Calculated properties

[r²SCAN+rVV10] PdNb2S2Se4 in C2/m, two-dimensional crystal, 2 layers: mean density of states in a window of roughly ±0.2 eV centred on EF = 0.156 states/eV per atom
[N12] BaAu3Si in P21/m, As substituting for Si, 1 in 6 (remark: doubtful: it includes the strain energy of another functional's geometry): substitutional energy = 0.33 eV
[r²SCAN+rVV10] GeSb4STe6 in P-3m1, Ti substituting for Sb (next to 6 Te), 1 in 16: total magnetization of the cell = 1 μ_B
[HISS] orthorhombic PdSi: mean density of states in a window of roughly ±0.4 eV centred on EF = 0.211 states/eV per atom
[r²SCAN+D3(BJ)-ATM] CuAsF5 in C2/c (remark: not the ground state): calculated maximum bandgap in the neighbourhood of the Fermi energy = 2.538 eV, calculated HOMO-LUMO gap = 1.517 eV
[HISS] Nb2MoNi in P4/mmm: mean density of states in a window of roughly ±0.2 eV centred on EF = 0.652 states/eV per atom, mean Fermi speed = 3.937 10⁵ m/s
[HISS+SOC] Rh2In2Sn in P4/mbm, (100) surface, 7.1 Å film: work function Φ = 4.59 eV
[HSE] L10 CoPt in P4/mmm, Be substituting for Co, 1 in 16 (remark: doubtful: the cells may be in different spin or electronic states, so their differences needn't come from the stated change): mean density of states in a window of roughly ±0.4 eV centred on EF = 0.352 states/eV per atom, near-EF spin polarization = -39.80 %, total magnetization of the cell = 37.61 μ_B
[HSE] ordered Sn6Ge0.5Si0.5O8 in P3m1, neutral Sn vacancy defect (site 1 of 4), 30-atom cell: calculated maximum bandgap in the neighbourhood of the Fermi energy = 1.831 eV, calculated HOMO-LUMO gap = 0.000 eV
[HSE] Ag2SnS2Te in Cmc21, (100) surface, 18.4 Å film: surface energy per unit area = 0.14 J m⁻²
[SOGGA] ordered MoS1.25Se0.5Te0.25, neutral Mo vacancy defect (next to 5 S and 1 Te) in a sheet, 36-atom cell (remark: doubtful: the moment doesn't fit the electron count, so bands are partly filled on this k-mesh): total magnetization of the cell = 1.477 μ_B, maximum atom-resolved spin moment = 0.208 μ_B
[GGA-PBEsol] IrAl3 in Cmcm: E_form = -0.63 eV atom⁻¹
[optB88-vdW] Y5HfN6(010) surface in C2/m, 10.1 Å film: calculated band-gap energy = 0.00 eV
[GGA-PBEsol] Ir in R-3m, (0001) surface, 13.3 Å film: surface energy per unit area = 2.54 J m⁻²
[LDA] cinnabar-type CdTe in P3121: calculated HOMO-LUMO gap = 0.000 eV
[r²SCAN] ZrAuIn in F-43m, (110) surface, 20.4 Å film: surface energy per unit area = 1.79 J m⁻²
[GGA-PBEsol] Mg2CdZn4O7 in Cm, neutral F interstitial, 28-atom cell (remark: doubtful: the moment doesn't fit the electron count, so bands are partly filled on this k-mesh): calculated maximum bandgap in the neighbourhood of the Fermi energy = 1.237 eV, calculated HOMO-LUMO gap = 0.000 eV
[GGA-PBEsol] rock salt LuS in Fm-3m: mean density of states in a window of roughly ±0.4 eV centred on EF = 0.378 states/eV per atom
[LDA] Ca4PdAg in P4/mmm, neutral Ag-on-Pd antisite defect, 24-atom cell: mean density of states in a window of roughly ±0.4 eV centred on EF = 0.613 states/eV per atom
[r²SCAN+SOC] CsRbTe3 in Cmc2_1: calculated band-gap energy = 0.85 eV
[GGA-PBEsol] YNbO4 in P2/c: minimum nearest-neighbour distance = 1.857 Å
[r²SCAN] Mg2V2O7 in C2/m: mh* (harmonic average over directions) = 2.252 m_e
[r²SCAN] Cd4Hf3SnO12 in P-1: mass per unit volume = 8.718 g cm⁻³, mean nearest-neighbour distance = 2.111 Å, lattice parameter a = 5.496 Å, length of lattice vector b = 5.650 Å, c lattice constant = 7.949 Å, average bond length from Sn to its 6 closest atoms = 2.071 Å
[HSE] Y8InSe4 in I4/m, (101) surface, 3.8 Å film: mean density of states in a window of roughly ±0.2 eV centred on EF = 0.680 states/eV per atom
[LDA (VWN)] La2TeH4 in R-3m, P substituting for Te, 25% P: total magnetization of the cell = 0.998 μ_B, maximum atom-resolved spin moment = 0.435 μ_B
[GGA-PBEsol] SnGe2 in C2/m, (100) surface, 18.9 Å film, hydrogen-capped: work function Φ = 4.26 eV
[MACE-MPA-0 (machine-learned potential)] Lu6In2O in Fm-3m: Poisson's ratio (Voigt–Reuss–Hill average) = 0.260, longitudinal sound velocity vl (polycrystalline) = 3.189 km/s, vt (polycrystal) = 1.816 km/s, Debye temperature (elastic) = 209.4 K
[SCAN+rVV10] GaBNP, neutral Ga vacancy defect in a sheet, 32-atom cell: maximum atom-resolved spin moment = 0.469 μ_B
[PET-OMAD-S (machine-learned potential)] Sc2ZrGa2 in P4/mbm: volume = 19.4 Å^3/atom
[HSE] rock salt InP in Fm-3m, Al substituting for In, 1 in 16: mean density of states in a window of roughly ±0.4 eV centred on EF = 0.399 states/eV per atom
[HSE12s] CdBr2, Tl substituting for Cd in a sheet, 1 in 12: EA = 5.92 eV
[M11-L] B19 TiPd in Pmma, Co substituting for Pd, 25% Co: mean density of states in a window of roughly ±0.4 eV centred on EF = 1.186 states/eV per atom